## amorphous InGaZnO4 of low density (5.24 g/cm³), O atom (bonded to 2 In and 1 Ga at 1.85 to 2.20 Å), defect-free, quenched sample 2
HSE06 on r2SCAN geometries results
remark: such values missed their lab check; a learned potential made the glass
¹⁷O quadrupolar coupling constant C_Q: 5.22 MHz